According to r2SCAN meta-GGA, Al$_{3}$N$_{2}$P (P31m) has a heat of formation of -1.07 eV atom⁻¹.
According to SevenNet-0 (machine-learned potential), CoPt2NiSi2 (R3m) (-0.75% biaxial strain in the (0001) plane) (remark: doubtful: it relaxed to a cell whose proportions differ from the given one's by over 8%) has a wavenumber of the lowest-lying optical phonon at the Brillouin zone centre (negative if imaginary) of 76.96 1/cm.
According to DFT (PBEsol), Cd$_{4}$Hg$_{2}$SeTe$_{5}$ (P3m1) has a second-order elastic constant C$_{44}$ of 11.93 GPa, a Poisson's ratio (Voigt–Reuss–Hill average) of 0.355, a longitudinal wave speed c$_{L}$ in a polycrystal of 3.061 km/s, a v$_{t}$ (polycrystal) of 1.451 km/s and a θ$_{D}$^el of 150.9 K.
According to HISS, Sn$_{2}$W$_{2}$SSe$_{7}$ (P3m1) has a calculated energy band gap of 0.00 eV.
At the DSH level, Al$_{2}$YB$_{2}$N$_{5}$ (Imm2) shows a calculated energy band gap of 2.52 eV.
According to r2SCAN+D3(BJ), Hg$_{2}$MgCl$_{6}$ (C2/m) has an atomic volume of 24.7 Å^3/atom.
At the DFT (PBEsol) level, Cd$_{4}$SSe$_{2}$Te (Amm2) shows an arithmetic mean of the Voigt and Reuss shear moduli of 15.27 GPa, an aggregate Young's modulus Y (VRH) of 41.59 GPa, a Poisson's ratio (Voigt–Reuss–Hill average) of 0.362, a longitudinal wave speed c$_{L}$ in a polycrystal of 3.562 km/s, a v$_{t}$ (polycrystal) of 1.658 km/s and a θ$_{D}$^el of 181.6 K.
According to HSE06 hybrid DFT, GeSi$_{5}$ (I$\bar{4}$m2) (-2% uniaxial deformation along [110]) has a calculated lowest direct bandgap of 1.157 eV.
At the HSE06 hybrid DFT level, Bi$_{2}$Si$_{2}$O$_{7}$ (C2/m) (external pressure of 6 GPa) shows a calculated energy band gap of 3.74 eV.
At the DFT (PBEsol) level, Mg2HgN2 (C2/m) shows a bulk modulus of 75 GPa.
At the DFT (PBEsol) level, Li2RaSiS4 (I-42m) shows a direction-averaged hole mass m$_{h}$ (harmonic mean) of 0.992 m_0, an arithmetic mean of the Voigt and Reuss shear moduli of 20.64 GPa, an aggregate Young's modulus Y (VRH) of 53.56 GPa, a second-order elastic constant C$_{11}$ of 73.74 GPa and a second-order elastic constant C$_{12}$ of 37.02 GPa.
At the HSE12+SOC level, dinickel germanide (P6$_{3}$/mmc) shows an atomic volume of 11.4 Å^3/atom.
At the HSE06 hybrid DFT level, Au$_{3}$In$_{2}$Sb$_{5}$ (R3m) shows a heat of formation of 0.09 eV atom⁻¹.
At the HSE06 hybrid DFT level, InAu$_{5}$Sb (P4/mmm) shows a calculated energy band gap of 0.00 eV.
At the DFT-LDA level, CuFeN (P4/nmm) shows a mean density of states in a window of roughly ±0.2 eV centred on E$_{F}$ of 0.997 states/eV per atom, a spin polarization ratio near the Fermi energy of -41.61 % and a maximum local spin moment of 2.186 μ_B.
At the r2SCAN meta-GGA level, AgCuZn2 (P63/mmc) shows an atomic volume of 14.9 Å^3/atom.
At the r2SCANh level, SnHgAg$_{2}$STe$_{3}$ (Cm) (remark: doubtful) shows a calculated lowest direct bandgap of 0.519 eV.
According to DFT (PBEsol), AgLi2LaP2 (P-3m1) has a calculated energy band gap of 0.24 eV.
According to HSE06 hybrid DFT, BiTeF (P63mc) (+2% biaxial strain in the (0001) plane, other dimensions held) (remark: without LO-TO splitting) has a highest Γ-point phonon frequency of 210 1/cm.
According to r2SCAN meta-GGA, Pt$_{5}$Mn (Cmmm) has a heat of formation of -0.36 eV atom⁻¹.
At the DFT-LDA level, RbBrCl2 (P63/mmc) shows an electron band mass of 1.27 m_0.
At the DFT (PBEsol) level, Ca3GeO (Imma) (+0.75% biaxial strain in the (001) plane) shows a strain energy per atom of 1.001 meV atom⁻¹ and an average in-plane stress (tensile positive) of 1.035 GPa.
According to DD-RSH-CAM, NaBrF$_{2}$ (P6$_{3}$/mmc) (external pressure of 16 GPa) has a calculated energy band gap of 4.49 eV.
At the r2SCAN+SOC level, AgTiHf (P4/nmm) shows a heat of formation of -0.07 eV atom⁻¹.